DFT results

| Compound | Space group | Method | Result |
|---|---|---|---|
| SrSc2S4 | Pnma, No. 62 | the study of doping limits (r²SCAN+rVV10, against HSE06's band edges) | p-type Fermi-level pinning energy above the valence-band maximum -0.38 eV; n-type pinning energy below the CBM -0.54 eV; max(n-type doping limit below CBM, p-type doping limit above VBM) -0.38 eV |
| Li2CaO2 | P-3m1, No. 164 | the study of doping limits (r²SCAN, against HSE06's band edges) | p-type Fermi-level pinning energy above the valence-band maximum 0.59 eV; n-type pinning energy below the CBM 1.59 eV |
| rhombohedral cadmium metastannate | - | the study of doping limits (r²SCAN, against HSE06's band edges) | p-type Fermi-level pinning energy above the valence-band maximum 1.79 eV; n-type pinning energy below the CBM -1.47 eV |
| TiSi2P4 | R3m, No. 160 | the study of doping limits (r²SCAN+rVV10, against HSE06's band edges) | p-type Fermi-level pinning energy above the valence-band maximum -0.03 eV; n-type pinning energy below the CBM -1.69 eV |
| delafossite CuAlO2 | R-3m | the study of doping limits (r²SCAN, against HSE06's band edges) | p-type Fermi-level pinning energy above the valence-band maximum -1.52 eV; n-type pinning energy below the CBM 1.29 eV |
| CsYS2 | R-3m, No. 166 | the study of doping limits (r²SCAN+rVV10, against HSE06's band edges) | p-type Fermi-level pinning energy above the valence-band maximum -0.22 eV; n-type pinning energy below the CBM -0.99 eV |
| Li3Ba4CuAs4 | P63/mmc | the study of doping limits (r²SCAN, against HSE06's band edges) | p-type Fermi-level pinning energy above the valence-band maximum -0.52 eV; n-type pinning energy below the CBM 0.45 eV |
| Ag2CO3 | P21/m | the study of doping limits (r²SCAN, against HSE06's band edges) | p-type Fermi-level pinning energy above the valence-band maximum -0.86 eV; n-type pinning energy below the CBM 0.57 eV; lower of the two doping limits, each measured into the gap from its band edge -0.86 eV |
| InAs | R3m | the study of doping limits (r²SCAN, against HSE06's band edges) | p-type Fermi-level pinning energy above the valence-band maximum -0.60 eV; n-type pinning energy below the CBM -1.29 eV |
| RbBiO3 | R-3, No. 148 | the study of doping limits (r²SCAN, against HSE06's band edges) | p-type Fermi-level pinning energy above the valence-band maximum 1.83 eV |
| RhTaO4 | Pnc2 | the study of doping limits (r²SCAN, against HSE06's band edges) | p-type Fermi-level pinning energy above the valence-band maximum 0.61 eV; n-type pinning energy below the CBM 1.27 eV; lower of the two doping limits, each measured into the gap from its band edge 0.61 eV |
| AgZn2IrO4 | P-3m1, No. 164 | the study of doping limits (r²SCAN, against HSE06's band edges) | p-type Fermi-level pinning energy above the valence-band maximum -2.31 eV; n-type pinning energy below the CBM 0.97 eV |
| MgZn2Se3 | Cmc21 | the study of doping limits (r²SCAN, against HSE06's band edges) | p-type Fermi-level pinning energy above the valence-band maximum -0.17 eV; n-type pinning energy below the CBM -0.02 eV; max(n-type doping limit below CBM, p-type doping limit above VBM) -0.02 eV |
| LiHgGaS3 | Cc | the study of doping limits (r²SCAN, against HSE06's band edges) | p-type Fermi-level pinning energy above the valence-band maximum 0.99 eV; n-type pinning energy below the CBM 0.68 eV; lower of the two doping limits, each measured into the gap from its band edge 0.68 eV |
| Be2SnSiAs4 | Pc | the study of doping limits (r²SCAN, against HSE06's band edges) | p-type Fermi-level pinning energy above the valence-band maximum -0.61 eV; n-type pinning energy below the CBM 0.23 eV |
| Pb3CdS4 | R-3m, No. 166 | the study of doping limits (r²SCAN+rVV10, against HSE06's band edges) | p-type Fermi-level pinning energy above the valence-band maximum -0.65 eV; n-type pinning energy below the CBM 0.13 eV |